First-principles data

When tetragonal PdSe(110) on an orthorhombic InPO4(010) substrate is calculated with r²SCAN+rVV10, the work of separation is 0.56 J/m², the shortest distance across is 2.23 Å and the interface dipole is -1.61 eV.

We ran r²SCAN with HSE06 band edges on Ta2C/H-terminated diamond(110) (remark: this method failed its lab check) and found that its electron barrier is 4.87 eV and its hole barrier is 0.43 eV.

When the Zn0.6875Mg0.3125O/ZnO interface on Zn0.6875Mg0.3125O(10−10) is calculated with HSE06 with spin–orbit coupling (remark: this method failed a lab check: barrier for holes), the hole barrier from the first layer into the second is -0.262 eV.

When Ni(001) on top of BaSO4(001) (baryte structure) is calculated with r²SCAN+rVV10 with HSE06 band edges, the electron barrier is 3.86 eV.